DFT results

crystal & space group & case & theory & remark & result \\
\hline
In₂Se₃ & Cc & self-trapped electron & r2SCAN+rVV10 & no self-trapped carrier was found & stabilisation energy of the self-trapped state 0.00 eV \\
Bi6MgO8(SO4)2 & C2 & self-trapped hole & r2SCAN meta-GGA & - & stabilisation energy of the self-trapped state 0.67 eV; Et − Ev 1.61 eV; lattice distortion energy 0.94 eV; activation energy for hopping 0.26 eV \\
B8 MgTe & - & self-trapped hole & r2SCAN+rVV10 & no self-trapped carrier was found & stabilisation energy of the self-trapped state 0.00 eV \\
RuBiSe & P2₁/c & self-trapped electron & r2SCAN meta-GGA & no self-trapped carrier was found & stabilisation energy of the self-trapped state 0.00 eV \\
YCuSe2 & P2/m & self-trapped electron & r2SCAN meta-GGA & no self-trapped carrier was found & stabilisation energy of the self-trapped state 0.00 eV \\
SnCdCu₂Se₂S₂ & C2 & self-trapped electron & r2SCAN meta-GGA & no self-trapped carrier was found & stabilisation energy of the self-trapped state 0.00 eV \\
Be₃SrO₄ & P6̄2c & self-trapped hole & r2SCAN meta-GGA & - & stabilisation energy of the self-trapped state 0.70 eV; Et − Ev 1.87 eV; lattice distortion energy 1.17 eV; activation energy for hopping 0.17 eV \\
In₂Ra₂O₅ & Ima2 & self-trapped hole & r2SCAN meta-GGA & no self-trapped carrier was found & stabilisation energy of the self-trapped state 0.00 eV \\
VScTe₂O₈ & P2₁/c & self-trapped hole & r2SCAN+rVV10 & - & stabilisation energy of the self-trapped state 0.57 eV; Et − Ev 1.49 eV; lattice distortion energy 0.92 eV; activation energy for hopping 0.15 eV \\
Cd₂HgSe₃ & Cc & self-trapped hole & r2SCAN+rVV10 & no self-trapped carrier was found & stabilisation energy of the self-trapped state 0.00 eV \\
SnMgN₂ & I4̄2d & self-trapped electron & r2SCAN meta-GGA & no self-trapped carrier was found & stabilisation energy of the self-trapped state 0.00 eV \\
t-HfO₂ & - & self-trapped electron & r2SCAN meta-GGA & - & stabilisation energy of the self-trapped state 0.34 eV; energy level below the conduction band minimum 1.47 eV; lattice distortion energy 1.13 eV; activation energy for hopping 0.05 eV \\
Ta₄Ag₂O₁₁ & R3̄c & self-trapped electron & r2SCAN meta-GGA & no self-trapped carrier was found & stabilisation energy of the self-trapped state 0.00 eV \\
Sc2(CN2)3 & R-3c & self-trapped hole & r2SCAN meta-GGA & - & stabilisation energy of the self-trapped state 0.42 eV; Et − Ev 1.06 eV; lattice distortion energy 0.64 eV \\
C₁₆H₁₆O₅S & P1̄ & self-trapped hole & r2SCAN+rVV10 & - & stabilisation energy of the self-trapped state 0.25 eV; Et − Ev 0.60 eV; lattice distortion energy 0.35 eV \\
Ga₄SiO₈ & C2/m & self-trapped hole & r2SCAN meta-GGA & - & stabilisation energy of the self-trapped state 0.70 eV; Et − Ev 2.00 eV; lattice distortion energy 1.30 eV; activation energy for hopping 0.12 eV \\
Ba₃P₂Se₈ & P2₁/c & self-trapped electron & r2SCAN+rVV10 & no self-trapped carrier was found & stabilisation energy of the self-trapped state 0.00 eV \\
LiNbO3-type ZnGeO₃ & R3c & self-trapped electron & r2SCAN meta-GGA & no self-trapped carrier was found & stabilisation energy of the self-trapped state 0.00 eV \\
ZnSr₂O₃ & Pnma & self-trapped electron & r2SCAN meta-GGA & no self-trapped carrier was found & stabilisation energy of the self-trapped state 0.00 eV \\
KH4F5 & I41/a & self-trapped electron & r2SCAN meta-GGA & no self-trapped carrier was found & stabilisation energy of the self-trapped state 0.00 eV \\
Ta₃In₂Cl₉ & C2/m & self-trapped electron & r2SCAN+rVV10 & the carrier may be free & stabilisation energy of the self-trapped state 0.26 eV; energy level below the conduction band minimum 0.69 eV; lattice distortion energy 0.43 eV \\
BaAl₂O₇B₂ & R32 & self-trapped hole & r2SCAN meta-GGA & - & stabilisation energy of the self-trapped state 1.17 eV; Et − Ev 2.62 eV; lattice distortion energy 1.45 eV; activation energy for hopping 0.47 eV \\
BaAs2O6 & C2/c & self-trapped hole & r2SCAN meta-GGA & - & stabilisation energy of the self-trapped state 0.88 eV; Et − Ev 2.42 eV; lattice distortion energy 1.54 eV \\
In₂GeS₄ & Pnma & self-trapped electron & r2SCAN meta-GGA & no self-trapped carrier was found & stabilisation energy of the self-trapped state 0.00 eV \\